r2SCAN meta-GGA run on gallium antimonide in F-43m, No. 216, under uniaxial tension along [111], all other stress components relaxed (remark: this method missed its lab check; in r2SCAN an instability sets in before the peak) finished: ideal tensile strength (first peak of the true stress) = 9.92 GPa, ratio of the ideal strength to the Young's modulus = 0.097
r²SCAN+rVV10 run on hydroxylated m-ZrO2(-111) slab with 4.5 bridge-bonded OH per nm² of surface, surface O atom (bonded to Zr, and to Ta of the adsorbate; accepting an H bond from O; 0.3 Å above the adsorbate-free surface's top heavy atom) beside the adsorbed product of the step O-H* + Ta(NtBu)(NEt2)3 → O-Ta(NtBu)(NEt2)2* + HNEt2, surface concentration Γ = 0.75 nm⁻² (remark: the product may have lower forms) finished: bond length O-Zr = 2.05 Å, bond length O-Ta (to the adsorbate) = 1.88 Å, hydrogen-bond length from H to its acceptor (accepted from O) = 2.11 Å
r2SCAN meta-GGA run on single interstitial Au atom in a-HfSiO4, q = +2, average of the lowest-energy sites of the cells (remark: this method missed its lab check; a learned potential made the glass) finished: distance from Au to its nearest atom = 2.09 Å
r2SCAN meta-GGA run on amorphous In-Ga-Zn-O (In:Ga:Zn = 1:1:2), Zn atom (with a share of the trapped electrons; neighbours O at 2.07, 2.12 and 2.15 Å; nearest metal Ga at 2.34 Å; 3.4 Å from the defect) at interstitial H (charge -1; as a hydroxyl; nearest metals Ga at 2.3 Å, Zn at 2.5 Å, Ga at 2.5 Å, Ga at 2.8 Å and Zn at 3.0 Å) (remark: not checked against measurements; a learned potential made the glass; metals trap two of the electrons, and in HSE06 such forms are almost never as stable as charge +1; includes a lasting rearrangement of the glass; without the cell's charged background, about 0.2 eV higher per unit of positive charge; with the core hole its sign may differ) finished: initial-state Zn 1s binding-energy shift (relative to its element's mean in the defect-free film) = 0.94 eV, initial-state Zn 1s binding-energy shift (relative to the same atom without the defect) = 0.26 eV